| compound | space group | theory | theoretical bandgap energy [eV] |
|---|---|---|---|
| In2Al3P3As2 | Cm | HISS+SOC | 2.23 |
| Ti5In4Ga | P4/mmm | TM | 0.00 |